| Crystal | Space group | System | Functional | Average Nb 3d5/2 screening shift [eV] |
|---|---|---|---|---|
| monoclinic K3Na2Sr3Nb4Mo4O24 | C2 | element: Nb | r²SCAN | 0.31 |